Simulation summary

- OH-terminated α-cristobalite SiO2(101) with 4.9 single Si-OH groups per nm², band of the Mo-Cl stretch of Cl bonded to Mo (one mode per cell) at the reacting site before the step O-MoCl3(OH)* + H2O → O-MoCl2(OH)2* + HCl (earlier: MoCl5 binds at O-H and loses Cl as HCl, then H2O replaces the grafted group's Cl with OH, releasing HCl), 1.6 nm² cell: r²SCAN+rVV10 average bond length for the stretching mode 2.264 angstrom, axial component of the bond's Cartesian interatomic force constant 14.1 eV/Å²